The initial uptake of Hf(NO3)4 with no inhibitor on clean Mo(110) compared with amorphous SiO₂ with an OH density of 4.1 nm⁻² (precursor at 10 Pa) was studied in transition-state theory on optB88-vdW//r2SCAN+rVV10 (no better than guessing on published processes) (remark: r2SCAN+rVV10 missed its lab check on sticking probabilities; first steps on ideal surfaces, not a film's selectivity; one patch of a glass that a learned potential made; the limits are for a further step that takes 1 s or no time; the slab has a lower form; this approach missed its lab check on selectivity; uptake on Mo(110) may be too high), where its lower bound on log10 of the ratio of uptake rates, Mo(110) to SiO₂, at 150 °C equals 0.0 and its upper bound on log10 of the uptake-rate ratio, Mo(110) to SiO₂, at 150 °C equals 1.5.